DFT results

We ran DFT-r2SCAN on an O atom (bonded to 2 In and 2 Ga; to 2 In and 1 Ga without the defect; 2.94 Å from the defect) at an O vacancy holding one H (charge -1; as H on metal; the missing O was bonded to 1 In, 1 Ga and 1 Zn; nearest metals Ga at 1.7 Å, Zn at 1.9 Å, Zn at 2.9 Å, In at 3.2 Å and In at 3.6 Å) in amorphous InGaZnO4 of low density (5.24 g/cm³) (remark: such values missed their lab check; a learned potential made the glass; it may ionize in a larger cell; metals trap two of the electrons, and in HSE06 such forms are almost never as stable as charge +1) and found that its ¹⁷O C_Q is 2.17 MHz and its electric field gradient asymmetry parameter is 0.85.
When an O atom (bonded to 3 In and 1 Ga; 3.26 Å from the defect) at an O vacancy (charge 0; the missing O was bonded to 2 In and 1 Ga; nearest metals Ga at 1.6 Å, In at 2.2 Å, In at 2.6 Å, Ga at 3.0 Å and In at 3.6 Å) in amorphous In-Ga oxide (In:Ga = 3:1) is calculated with DFT-r2SCAN (remark: such values missed their lab check; a learned potential made the glass), the ¹⁷O C_Q is 4.47 MHz and the electric field gradient asymmetry parameter is 0.58.